Compound, Space group, System, Method, Remark, Interstitial boron binding energy [eV]
Zr3PbO, Cmcm, B interstitial defect, DFT-r2SCAN, "with one O atom pushed out of its site, with the framework broken", 1.50